Simulation summary

Calculations on In₂Ga₃P₄Sb (space group R3m) (uniaxially strained by -3% along [112̄0]) with BEEF-vdW yield a mean atomic volume of 25 A^3/atom.

With PET-OMat-S (machine-learned potential), we obtain for In₃P₂As (space group I4/mmm) a mean atomic volume of 22 A^3/atom.